First-principles data

formula, symmetry, method, bulk modulus [GPa]
Ga3SiCN3, Pm, PET-OMat-S (machine-learned potential), 175
Eu2Rh2Al8SiGe3, I4mm, MACE-MPA-0 (machine-learned potential), 77
orthorhombic Mg10SeSTe8, No. 21, PET-OMat-S+D3(BJ) (machine-learned potential), 40
monoclinic Cd5STe3Se, No. 8, PET-MAD-S 1.6 (machine-learned potential), 49
trigonal Au2Cu2Sn3Bi, No. 156, DFT (PBEsol), 89
monoclinic AlIn4NAs3Sb, No. 8, PET-OMAD-S (machine-learned potential), 60
cubic BaSrZrTiO6, No. 216, PBEsol+U, 166
monoclinic Mg2Hf2Pt4SbAs3, No. 5, PET-OMAD-S (machine-learned potential), 116
triclinic NaPSe3, No. 2, DFT (PBEsol), 17
tetragonal LiCu2AgZrSe4, No. 111, SevenNet-0 (machine-learned potential), 39
monoclinic Nb2VCr, No. 5, DFT (PBEsol), 200
IrRh4In5, P4/mmm, MACE-MPA-0 (machine-learned potential), 149
tetragonal Hf2RuSi2, No. 127, MACE-MPA-0 (machine-learned potential), 172
Pd7Cu2, C2/m, PET-OMAD-S (machine-learned potential), 181
monoclinic Pb3Zn2S2Te3, No. 8, PET-OMat-S (machine-learned potential), 18
monoclinic CoCu2Al, No. 12, DFT (PBEsol), 165
hexagonal TiIr3, No. 194, DFT (PBEsol), 320
orthorhombic Ag2BiAlS4, No. 31, MACE-MPA-0 (machine-learned potential), 33
orthorhombic Cu4Mg2SiGeSe4S4, No. 38, PET-OMAD-S+D3(BJ) (machine-learned potential), 77
tetragonal LaIrRhAs2, No. 129, DFT (PBEsol), 159
cubic Pd3Al, No. 221, MACE-MPA-0 (machine-learned potential), 148
In8TeS2Se5, Pm, MACE-MPA-0+D3(BJ) (machine-learned potential), 25
orthorhombic Lu3Sc3Al2N, No. 42, DFT (PBEsol), 78
monoclinic Co2Pt4CuAl, No. 8, EAM (force field), 215